Task: estimate the PBEsol + Kubo-Greenwood result for randomly distributed substitutional Al on Ta sites in Ta (space group Im-3m) (12.0 defects per 100 lattice sites, static lattice, directionally averaged) (remark: not checked against measurements).
Answer: residual resistivity 58.6 μΩ cm and residual resistivity per defect concentration 4.9 μΩ cm per % of sites

Task: estimate the PBEsol + Kubo-Greenwood result for randomly distributed substitutional Al on Y sites in Al-Y compound Al2Y (space group Fd-3m) (5.9 defects per 100 lattice sites, i.e. 18% of the Y sublattice, static lattice, directionally averaged) (remark: not checked against measurements).
Answer: residual resistivity 91.6 μΩ cm and residual resistivity per defect concentration 16 μΩ cm per % of sites